First-principles data

HfSn2 (space group P6222), r2SCAN structure; DFT (r2SCAN); mean Fermi velocity 7.30 ×10⁵ m/s
Ca3Al2Si2 (space group Immm), r2SCAN structure, axes a < b < c; LAK; mean Fermi velocity 5.27 ×10⁵ m/s